Computed values

DFT-PBEsol run on Mg4Pt2GaGe (P-6m2) finished: volume = 17.6 Å³/atom
SevenNet-l3i5 (machine-learned potential) run on Rb2TeO2F4 (I4/m) finished: formation energy = -2.11 eV/atom
DFT-r2SCAN run on Ni2CuIn5 (Imm2) finished: density = 7.960 g/cm³, mean distance to the nearest neighbour = 2.715 Å, lattice constant a = 3.074 Å, lattice constant b = 4.214 Å, lattice constant c = 24.32 Å, mean distance from the In site to its 12 nearest neighbours = 3.132 Å
DFT (LDA) run on ordered In0.5Ga0.5S0.5Se0.5 (Pmn21) (remark: doubtful: it relaxed to a cell whose proportions differ from the given one's by over 8%) finished: volume = 22.0 Å³/atom
OFR2 run on TiMoPt4Ag2 (P-4m2) finished: density of states within about 0.2 eV of the Fermi level = 0.691 states/eV per atom, spin polarisation near the Fermi level = 49.75 %, largest spin moment on one atom = 2.220 μB
B3LYP run on SiGe (P-4m2) finished: calculated band gap = 1.66 eV; vs experiment: Si0.5Ge0.5 (alloy, amorphous): optical gap = 1.45 eV (film, hydrogenated a-Si,Ge:H, about 50 at.% Ge, glow discharge, Tauc plot)
DFT-HSE06 run on Mg2Zn3Se4Te (Imm2) finished: volume = 25.5 Å³/atom
DFT-r2SCAN run on ordered AgBr0.5I0.5 (P4/mmm) finished: bulk modulus = 43 GPa